Calculated properties

We ran r2SCAN meta-GGA on Cu substituted for Co in the [1-10]-tilt Σ9 (221) symmetric grain boundary of fluorite CoSi₂ (solute coverage of one atom per 1.27 nm²) (remark: not checked against measurements) and found that its minimum segregation energy over all sites, relative to a substitutional site in bulk CoSi₂ (negative if bound) is -0.05 eV.
We ran transition-state theory on r2SCAN+rVV10 on the reaction N2H4(g) + H* → N2H3* + H2(g) (exchange with a surface group; the molecule's H atom bonds to the surface group's H atom, and the rest of the molecule stays on the surface) at a surface Ga atom on otherwise pristine GaN(11-20) surface (cell area 1.14 nm²) (remark: not checked against measurements) and found that its log10 of the reaction rate per free site (s⁻¹) from the gas phase at 1 Torr and 700 °C is 3.2, its log10 of the reaction rate per free site (s⁻¹) from the gas phase at 1 Torr and 900 °C is 2.9, its log10 of the reaction rate per free site (s⁻¹) from the gas phase at 1 Torr and 1100 °C is 2.8, its log10 k for the surface reaction of the adsorbed reactant (k in s⁻¹, 700 °C) is 4.7, its log10 k for the surface reaction of the adsorbed reactant (k in s⁻¹, 900 °C) is 6.1 and its log10 k for the surface reaction of the adsorbed reactant (k in s⁻¹, 1100 °C) is 7.1.
We ran r2SCAN with HSE06 band edges on boron at the oxygen position (B_O) in ordered Mg₀.₅Zn₀.₅O [No. 26] (chemically ordered alloy, host site 2a with 2 Mg/2 Zn coordination, d_avg = 1.98 Å, in the growth limit that most favors the defect, μ_B = -2.01 eV and μ_O = -3.28 eV vs. the elements) (remark: the host itself is unstable; the chemical potentials are unsure; an unsure finite-size correction; not checked against measurements) and found that its formation energy (charge +4, Fermi level at VBM) is -3.30 eV, its formation energy (charge +3, Fermi level at VBM) is -2.33 eV and its energy of defect formation with the Fermi level at the gap centre is 3.47 eV.
When a Ga atom (neighbours O at 1.83, 1.85 and 1.94 Å; nearest metal Zn at 2.84 Å; 1.85 Å from the defect) with the most spin in its sphere at an O vacancy (charge +1; the missing O was bonded to 2 Ga and 1 Zn; nearest metals Ga at 1.9 Å, Zn at 2.5 Å, Zn at 2.9 Å, Ga at 3.2 Å and Ga at 3.5 Å) in amorphous Ga-Zn mixed oxide with a molar Ga-to-Zn ratio of 2:1 is calculated with HSE06 on r2SCAN geometries (remark: not checked against measurements; a learned potential made the glass; this method's Ga and In couplings were 30 to 70% too small in two measured radicals; the isotropic part lacks core polarization; this form is never the stable one in HSE06), the Fermi contact term of the ⁶⁹Ga nucleus is 2857 MHz, the smallest-magnitude ⁶⁹Ga A-tensor principal value is 2786 MHz, the intermediate-magnitude principal component of the gallium-69 hyperfine interaction is 2787 MHz and the principal ⁶⁹Ga HFCC (largest in magnitude) is 3000 MHz.
We ran HSE06 hybrid DFT on silver at the zirconium position (Ag_Zr) in monoclinic ZrO₂ [No. 14] (charge 0, spin 1/2, about C1 symmetry, nucleus: Ag with 4 O at 1.94 to 2.01 Å, part of the defect, 3.02 Å from the atom with the most spin) (remark: transition-metal guests' couplings missed their lab check; a lower, rearranged state exists) and found that its isotropic component of the silver-107 hyperfine tensor is 2.32 MHz and its anisotropic ¹⁰⁷Ag hyperfine constant b (A∥ = a + 2b) is -0.44 MHz.
We ran binary-encounter-Bethe (BEB) theory on G0W0 levels//ωB97X-D3(BJ) on gaseous PCl (name: phosphorus monochloride) (remark: not checked against measurements) and found that its σ_ion (total, electron impact, 10 eV) is 0.107 Å², its σ_ion (total, electron impact, 12 eV) is 0.516 Å², its σ_ion (total, electron impact, 15 eV) is 1.50 Å², its σ_ion (total, electron impact, 20 eV) is 3.30 Å², its σ_ion (total, electron impact, 30 eV) is 5.59 Å² and its σ_ion (total, electron impact, 50 eV) is 7.10 Å².
We ran RPBE on r2SCAN geometries on vacancy-mediated potassium diffusion in Ni-Al compound Ni₂Al₃ [No. 164] (substitutional on the Ni site, paired with V_Ni) (remark: not checked against measurements; the host rearranges differently round the pair and the lone vacancy; in the lowest pair an atom of Al has filled the Ni vacancy and left its own site empty) and found that its vacancy–solute binding energy, positive for attraction is 2.63 eV.
When anatase TiO₂ co-doped with 1 Sc and 1 P on Ti sites per 16 formula units (lowest-energy configuration found, zero stress, space group P1, axes of the ideal anatase cell with a ≤ b) is calculated with DFT-LDA (remark: not checked against measurements; includes local shifts around the defects), the average Ti polar off-centering along a is 0.000 Å, the average polar displacement of Ti along b is 0.006 Å and the avg. Ti polar shift ∥ c is 0.008 Å.